Computed values

ordered Cs0.5Na0.5O4Br0.5Cl0.5 in #160; MACE-MPA-0+D3(BJ) (machine-learned potential); lowest zone-center optical phonon frequency (negative if imaginary): 51.01 cm^-1
tin platinum selenide (Sn3Pt2Se10) in #164; rev-vdW-DF2; cell volume per atom: 24 Å³ per atom
ordered AgGaSe0.5Te1.5 in #42; PET-MAD-S 1.6 (machine-learned potential); formation energy: -0.2 eV atom⁻¹
Sn2NiF6 in P-3, spins alternating (0001) planes; B3LYP (remark: doubtful: it includes the strain energy of another functional's geometry); total energy relative to the FM-initialised calculation: 3.32 meV per Ni atom
ordered Mg0.125Cd0.5Zn0.375S in #156; r2SCAN meta-GGA; cell volume per atom: 23 Å³ per atom
TaNbCo4 in P63mc; SOGGA; electronic density of states near the Fermi level (within about 0.4 eV): 1.523 states/eV per atom; spin polarization P close to the Fermi level: -12.09 %; maximum site-projected spin moment: 0.949 μB
MgNb2Pt9 in P4/mmm; GGA-PBEsol; crystal density: 17.78 g/cm^3; ⟨dNN⟩: 2.735 Å; unit cell dimension a: 3.944 Å; unit cell dimension c: 11.80 Å; ⟨d⟩ from the Nb site to its 12 NNs: 2.776 Å
titanium niobium antimonide (TiNbSb) in #129; r2SCAN meta-GGA; electronic density of states near the Fermi level (within about 0.2 eV): 0.508 states/eV per atom
Hg3SSe2 in P3m1, on the lattice of Cd3SSe2; HSE12; computed bandgap energy: 0.2 eV
magnesium mercury zinc telluride (MgHg2Zn3Te6) in #156, -3.6% biaxial (10-10) strain at constant perpendicular cell length; HSE06 hybrid DFT; computed minimum direct band gap: 1.338 eV; direction-averaged hole mass mh (harmonic mean): 0.271 m_e; elastic strain energy: 28.64 meV atom⁻¹; half-trace of the in-plane stress tensor (compression negative): -4.222 GPa
CrMn3Ni2 intermetallic in #38, +2.4% biaxial (001) strain at constant perpendicular cell length; r2SCAN meta-GGA; 589 nm reflectivity: 71.88 %; refractive index at a wavelength of 589 nm: 3.736; extinction coefficient κ (λ = 589 nm): 5.542; refractive index at a wavelength of 193 nm: 1.002; extinction coefficient κ (λ = 193 nm): 1.978
SnHf2S4Se2 in #156; DFT-LDA; median photon energy of the optical transitions: 3.902 eV
PbBPO5 in P3121; r2SCAN meta-GGA; computed bandgap energy: 5.0 eV
ordered SnSe0.5Te0.5, 2D sheet, in-plane strain: +1%, biaxial; r2SCAN meta-GGA; IP: 4.6 eV
TaRhNi4 intermetallic in #216, +2% biaxial (111) strain at constant perpendicular cell length; optB88-vdW; electronic density of states near the Fermi level (within about 0.2 eV): 1.165 states/eV per atom
Ca4NiAu3 in Pmm2; PET-OMat-S (machine-learned potential) (remark: without LO-TO splitting); highest Γ-point phonon frequency: 203 cm^-1
InSiTe3 in #162; SevenNet-0+D3(BJ) (machine-learned potential); cell volume per atom: 30 Å³ per atom
RbKNaP in P63mc; HSE06 hybrid DFT; computed minimum direct band gap: 0.907 eV; median photon energy of the optical transitions: 3.714 eV
europium yttrium aluminum germanide (Eu2YAl6Ge6) in #162; GGA-PBEsol; cell volume per atom: 21 Å³ per atom
barium strontium magnesium telluride (BaSr2MgTe4) in #2; GGA-PBEsol; formation energy: -1.4 eV atom⁻¹
zinc tin arsenide (Zn2SnAs3) in #8; r2SCAN meta-GGA; electronic density of states near the Fermi level (within about 0.2 eV): 0.399 states/eV per atom
MnNi6Zn intermetallic in #187; GGA-PBEsol; electronic density of states near the Fermi level (within about 0.2 eV): 1.056 states/eV per atom; spin polarization P close to the Fermi level: -30.65 %; maximum site-projected spin moment: 3.031 μB
CrS (chromium(II) sulfide) in #194; PBEsol+DMFT (remark: not the ground state); maximum dynamically screened moment of a d shell in the paramagnetic state: 3.864 μB; maximum equal-time d-shell moment: 4.011 μB
rubidium sodium cobalt hydride (Rb2NaCoH6) in #164; AM05 (remark: without LO-TO splitting); highest Γ-point phonon frequency: 1739 cm^-1